r²SCAN+rVV10 shifted to the HSE06 gap predicts that BaSr3Cl8 [I4/mmm] has a threshold energy for direct absorption of 1 per micrometer of 6.96 eV, a theoretical absorption edge offset above Eg of 0.35 eV, a threshold energy for direct absorption of 10 per micrometer of 7.43 eV, a 589 nm absorption coefficient due to k-conserving transitions of 0.00 per μm and an ideal solar cell efficiency for a 0.5 μm thick absorber with direct absorption only of 0.0 %. r²SCAN shifted to the HSE06 gap predicts that monoclinic Cl3H2Tl [C2/c, monoclinic] has a threshold energy for direct absorption of 1 per micrometer of 5.65 eV, a theoretical absorption edge offset above Eg of 0.24 eV, a threshold energy for direct absorption of 10 per micrometer of 5.77 eV, a 589 nm absorption coefficient due to k-conserving transitions of 0.00 per μm and an ideal solar cell efficiency for a 0.5 μm thick absorber with direct absorption only of 0.0 %. r²SCAN shifted to the HSE06 gap gives LiTaO3 [Pnma] a threshold energy for direct absorption of 1 per micrometer of 4.93 eV, a theoretical absorption edge offset above Eg of 0.66 eV, a threshold energy for direct absorption of 10 per micrometer of 5.49 eV, a 589 nm absorption coefficient due to k-conserving transitions of 0.00 per μm and an ideal solar cell efficiency for a 0.5 μm thick absorber with direct absorption only of 0.0 %. r²SCAN+U shifted to the HSE06 gap predicts that Sr2CoSi2O7 [P-421m] has a threshold energy for direct absorption of 1 per micrometer of 4.95 eV, a theoretical absorption edge offset above Eg of 0.43 eV, a threshold energy for direct absorption of 10 per micrometer of 6.79 eV, a 589 nm absorption coefficient due to k-conserving transitions of 0.00 per μm and an ideal solar cell efficiency for a 0.5 μm thick absorber with direct absorption only of 0.0 %. r²SCAN shifted to the HSE06 gap predicts that triclinic BeF6SnTl2 [P1, triclinic] has a threshold energy for direct absorption of 1 per micrometer of 4.16 eV, a theoretical absorption edge offset above Eg of 0.04 eV, a threshold energy for direct absorption of 10 per micrometer of 4.71 eV, a 589 nm absorption coefficient due to k-conserving transitions of 0.00 per μm and an ideal solar cell efficiency for a 0.5 μm thick absorber with direct absorption only of 0.0 %. r²SCAN+rVV10 shifted to the HSE06 gap predicts that monoclinic C13H13NO2S [P21, monoclinic] has a threshold energy for direct absorption of 1 per micrometer of 3.29 eV, a theoretical absorption edge offset above Eg of 0.00 eV, a threshold energy for direct absorption of 10 per micrometer of 3.43 eV, a 589 nm absorption coefficient due to k-conserving transitions of 0.00 per μm and an ideal solar cell efficiency for a 0.5 μm thick absorber with direct absorption only of 2.3 %. r²SCAN+rVV10 shifted to the HSE06 gap gives orthorhombic AlS3Tm [Ama2, orthorhombic] (remark: 4f levels left out) a threshold energy for direct absorption of 1 per micrometer of 3.68 eV, a theoretical absorption edge offset above Eg of 0.29 eV, a threshold energy for direct absorption of 10 per micrometer of 4.20 eV, a 589 nm absorption coefficient due to k-conserving transitions of 0.00 per μm and an ideal solar cell efficiency for a 0.5 μm thick absorber with direct absorption only of 0.8 %. r²SCAN shifted to the HSE06 gap predicts that rhombohedral K2O12SnTe3 [R-3m, rhombohedral] has a threshold energy for direct absorption of 1 per micrometer of 3.81 eV, a theoretical absorption edge offset above Eg of 0.94 eV, a threshold energy for direct absorption of 10 per micrometer of 4.68 eV, a 589 nm absorption coefficient due to k-conserving transitions of 0.00 per μm and an ideal solar cell efficiency for a 0.5 μm thick absorber with direct absorption only of 0.4 %. r²SCAN shifted to the HSE06 gap predicts that monoclinic C2LiNa3O6 [C2/m, monoclinic] has a threshold energy for direct absorption of 1 per micrometer of 7.23 eV, a theoretical absorption edge offset above Eg of 0.94 eV, a threshold energy for direct absorption of 10 per micrometer of 8.27 eV, a 589 nm absorption coefficient due to k-conserving transitions of 0.00 per μm and an ideal solar cell efficiency for a 0.5 μm thick absorber with direct absorption only of 0.0 %. r²SCAN+rVV10 shifted to the HSE06 gap predicts that tetragonal BaCl8Pb3 [I4/mmm, tetragonal] has a threshold energy for direct absorption of 1 per micrometer of 5.00 eV, a theoretical absorption edge offset above Eg of 0.71 eV, a threshold energy for direct absorption of 10 per micrometer of 5.28 eV, a 589 nm absorption coefficient due to k-conserving transitions of 0.00 per μm and an ideal solar cell efficiency for a 0.5 μm thick absorber with direct absorption only of 0.0 %. r²SCAN shifted to the HSE06 gap + spin-orbit coupling predicts that monoclinic Cs2K3NpO6 [C2/m, monoclinic] has a threshold energy for direct absorption of 1 per micrometer of 3.42 eV, a theoretical absorption edge offset above Eg of 0.45 eV, a threshold energy for direct absorption of 10 per micrometer of 4.61 eV, a 589 nm absorption coefficient due to k-conserving transitions of 0.00 per μm and an ideal solar cell efficiency for a 0.5 μm thick absorber with direct absorption only of 2.0 %. r²SCAN+rVV10 shifted to the HSE06 gap gives C4H10Cl4HfSe2 [P21] a threshold energy for direct absorption of 1 per micrometer of 4.57 eV, a theoretical absorption edge offset above Eg of 0.01 eV, a threshold energy for direct absorption of 10 per micrometer of 4.73 eV, a 589 nm absorption coefficient due to k-conserving transitions of 0.00 per μm and an ideal solar cell efficiency for a 0.5 μm thick absorber with direct absorption only of 0.0 %. r²SCAN+rVV10 shifted to the HSE06 gap predicts that monoclinic C7H7LiO4 [P21/c, monoclinic] has a threshold energy for direct absorption of 1 per micrometer of 4.31 eV, a theoretical absorption edge offset above Eg of 0.04 eV, a threshold energy for direct absorption of 10 per micrometer of 4.40 eV, a 589 nm absorption coefficient due to k-conserving transitions of 0.00 per μm and an ideal solar cell efficiency for a 0.5 μm thick absorber with direct absorption only of 0.0 %. r²SCAN+rVV10 shifted to the HSE06 gap gives monoclinic C6H15NO8 [P21, monoclinic] a threshold energy for direct absorption of 1 per micrometer of 6.47 eV, a theoretical absorption edge offset above Eg of 0.11 eV, a threshold energy for direct absorption of 10 per micrometer of 6.76 eV, a 589 nm absorption coefficient due to k-conserving transitions of 0.00 per μm and an ideal solar cell efficiency for a 0.5 μm thick absorber with direct absorption only of 0.0 %. r²SCAN+U shifted to the HSE06 gap gives Tl2NiCl3F [Immm] a threshold energy for direct absorption of 1 per micrometer of 3.70 eV, a theoretical absorption edge offset above Eg of 0.31 eV, a threshold energy for direct absorption of 10 per micrometer of 4.64 eV, a 589 nm absorption coefficient due to k-conserving transitions of 0.00 per μm and an ideal solar cell efficiency for a 0.5 μm thick absorber with direct absorption only of 0.8 %. r²SCAN+U shifted to the HSE06 gap predicts that monoclinic NiO8PbS2 [C2/m, monoclinic] has a threshold energy for direct absorption of 1 per micrometer of 5.72 eV, a theoretical absorption edge offset above Eg of 0.16 eV, a threshold energy for direct absorption of 10 per micrometer of 6.33 eV, a 589 nm absorption coefficient due to k-conserving transitions of 0.00 per μm and an ideal solar cell efficiency for a 0.5 μm thick absorber with direct absorption only of 0.0 %. r²SCAN+U shifted to the HSE06 gap predicts that tavorite-type lithium cobalt fluorosulfate has a threshold energy for direct absorption of 1 per micrometer of 5.69 eV, a theoretical absorption edge offset above Eg of 0.74 eV, a threshold energy for direct absorption of 10 per micrometer of 7.20 eV, a 589 nm absorption coefficient due to k-conserving transitions of 0.00 per μm and an ideal solar cell efficiency for a 0.5 μm thick absorber with direct absorption only of 0.0 %. r²SCAN+U shifted to the HSE06 gap gives Mn3Fe(PO4)4 [Pm] a threshold energy for direct absorption of 1 per micrometer of 2.81 eV, a theoretical absorption edge offset above Eg of 0.04 eV, a threshold energy for direct absorption of 10 per micrometer of 3.13 eV, a 589 nm absorption coefficient due to k-conserving transitions of 0.00 per μm and an ideal solar cell efficiency for a 0.5 μm thick absorber with direct absorption only of 6.0 %. r²SCAN+rVV10 shifted to the HSE06 gap gives Na2PaBr6 [P42/mnm] a threshold energy for direct absorption of 1 per micrometer of 4.73 eV, a theoretical absorption edge offset above Eg of 1.35 eV, a threshold energy for direct absorption of 10 per micrometer of 5.81 eV, a 589 nm absorption coefficient due to k-conserving transitions of 0.00 per μm and an ideal solar cell efficiency for a 0.5 μm thick absorber with direct absorption only of 0.2 %. r²SCAN+rVV10 shifted to the HSE06 gap gives triclinic C6H7BrClN [P-1, triclinic] a threshold energy for direct absorption of 1 per micrometer of 4.93 eV, a theoretical absorption edge offset above Eg of 0.18 eV, a threshold energy for direct absorption of 10 per micrometer of 4.99 eV, a 589 nm absorption coefficient due to k-conserving transitions of 0.00 per μm and an ideal solar cell efficiency for a 0.5 μm thick absorber with direct absorption only of 0.0 %. r²SCAN shifted to the HSE06 gap gives CuTiF6 [P-1] a threshold energy for direct absorption of 1 per micrometer of 4.61 eV, a theoretical absorption edge offset above Eg of 0.05 eV, a threshold energy for direct absorption of 10 per micrometer of 6.18 eV, a 589 nm absorption coefficient due to k-conserving transitions of 0.00 per μm and an ideal solar cell efficiency for a 0.5 μm thick absorber with direct absorption only of 0.0 %. r²SCAN shifted to the HSE06 gap gives rhombohedral BaMg2O8V2 [R-3, rhombohedral] a threshold energy for direct absorption of 1 per micrometer of 5.41 eV, a theoretical absorption edge offset above Eg of 0.08 eV, a threshold energy for direct absorption of 10 per micrometer of 5.43 eV, a 589 nm absorption coefficient due to k-conserving transitions of 0.00 per μm and an ideal solar cell efficiency for a 0.5 μm thick absorber with direct absorption only of 0.0 %. r²SCAN+U+rVV10 shifted to the HSE06 gap gives monoclinic Cl6CoCsY [C2, monoclinic] a threshold energy for direct absorption of 1 per micrometer of 4.71 eV, a theoretical absorption edge offset above Eg of 0.12 eV, a threshold energy for direct absorption of 10 per micrometer of 5.84 eV, a 589 nm absorption coefficient due to k-conserving transitions of 0.00 per μm and an ideal solar cell efficiency for a 0.5 μm thick absorber with direct absorption only of 0.0 %. r²SCAN+rVV10 shifted to the HSE06 gap gives Al2P4S13 [P-1] a threshold energy for direct absorption of 1 per micrometer of 3.48 eV, a theoretical absorption edge offset above Eg of 0.08 eV, a threshold energy for direct absorption of 10 per micrometer of 3.87 eV, a 589 nm absorption coefficient due to k-conserving transitions of 0.00 per μm and an ideal solar cell efficiency for a 0.5 μm thick absorber with direct absorption only of 1.3 %. r²SCAN shifted to the HSE06 gap predicts that orthorhombic sodium yttrium orthosilicate [Pnma, orthorhombic] has a threshold energy for direct absorption of 1 per micrometer of 6.74 eV, a theoretical absorption edge offset above Eg of 0.67 eV, a threshold energy for direct absorption of 10 per micrometer of 7.48 eV, a 589 nm absorption coefficient due to k-conserving transitions of 0.00 per μm and an ideal solar cell efficiency for a 0.5 μm thick absorber with direct absorption only of 0.0 %. r²SCAN+rVV10 shifted to the HSE06 gap predicts that RbHoCdBr6 [P-31c] (remark: 4f levels left out) has a threshold energy for direct absorption of 1 per micrometer of 4.73 eV, a theoretical absorption edge offset above Eg of 0.05 eV, a threshold energy for direct absorption of 10 per micrometer of 5.09 eV, a 589 nm absorption coefficient due to k-conserving transitions of 0.00 per μm and an ideal solar cell efficiency for a 0.5 μm thick absorber with direct absorption only of 0.0 %. r²SCAN shifted to the HSE06 gap gives monoclinic Cs2F8P [C2/m, monoclinic] a threshold energy for direct absorption of 1 per micrometer of 4.50 eV, a theoretical absorption edge offset above Eg of 0.10 eV, a threshold energy for direct absorption of 10 per micrometer of 5.09 eV, a 589 nm absorption coefficient due to k-conserving transitions of 0.00 per μm and an ideal solar cell efficiency for a 0.5 μm thick absorber with direct absorption only of 0.0 %. r²SCAN shifted to the HSE06 gap predicts that trigonal BaNpO6Pr [P-31c, trigonal] (remark: 4f levels left out) has a threshold energy for direct absorption of 1 per micrometer of 3.36 eV, a theoretical absorption edge offset above Eg of 0.16 eV, a threshold energy for direct absorption of 10 per micrometer of 4.27 eV, a 589 nm absorption coefficient due to k-conserving transitions of 0.00 per μm and an ideal solar cell efficiency for a 0.5 μm thick absorber with direct absorption only of 1.7 %. r²SCAN+rVV10 shifted to the HSE06 gap predicts that monoclinic C11H13BrO2Se [Cc, monoclinic] has a threshold energy for direct absorption of 1 per micrometer of 3.86 eV, a theoretical absorption edge offset above Eg of 0.08 eV, a threshold energy for direct absorption of 10 per micrometer of 4.45 eV, a 589 nm absorption coefficient due to k-conserving transitions of 0.00 per μm and an ideal solar cell efficiency for a 0.5 μm thick absorber with direct absorption only of 0.1 %. r²SCAN shifted to the HSE06 gap + spin-orbit coupling predicts that rhombohedral O12Rb2U3Zr [R-3m, rhombohedral] has a threshold energy for direct absorption of 1 per micrometer of 3.55 eV, a theoretical absorption edge offset above Eg of 0.26 eV, a threshold energy for direct absorption of 10 per micrometer of 4.33 eV, a 589 nm absorption coefficient due to k-conserving transitions of 0.00 per μm and an ideal solar cell efficiency for a 0.5 μm thick absorber with direct absorption only of 1.1 %. r²SCAN shifted to the HSE06 gap predicts that monoclinic Be3O5Rb4 [C2/c, monoclinic] has a threshold energy for direct absorption of 1 per micrometer of 4.89 eV, a theoretical absorption edge offset above Eg of 0.30 eV, a threshold energy for direct absorption of 10 per micrometer of 6.19 eV, a 589 nm absorption coefficient due to k-conserving transitions of 0.00 per μm and an ideal solar cell efficiency for a 0.5 μm thick absorber with direct absorption only of 0.0 %. r²SCAN+rVV10 shifted to the HSE06 gap predicts that orthorhombic Br3RbTl2 [Immm, orthorhombic] has a threshold energy for direct absorption of 1 per micrometer of 3.72 eV, a theoretical absorption edge offset above Eg of 0.06 eV, a threshold energy for direct absorption of 10 per micrometer of 4.16 eV, a 589 nm absorption coefficient due to k-conserving transitions of 0.00 per μm and an ideal solar cell efficiency for a 0.5 μm thick absorber with direct absorption only of 0.5 %.